[ωB97M-V/SMD//B3LYP-D4] Si–O bond cleavage in the gallium silicate cluster model SiF3–OGa(OH)2(H2O) by F⁻ in aqueous solution, 3 further explicit waters, etchant at 1 mol/L, associative path (remark: this method missed its lab check; includes the metal's uptake of water; the metal may hold too few waters; forms with a further bridge, which can be much lower, were left out): electronic energy of the third intermediate relative to the separated reactants (adduct) = -132.1 kJ/mol, electronic energy of the fourth transition state relative to the separated reactants (H transfer) = -99.4 kJ/mol, electronic energy of the fourth intermediate relative to the separated reactants (adduct) = -120.2 kJ/mol, electronic energy of the fifth transition state relative to the separated reactants (Si-O breaks) = -91.6 kJ/mol, electronic energy of the product complex relative to the separated reactants = -106.5 kJ/mol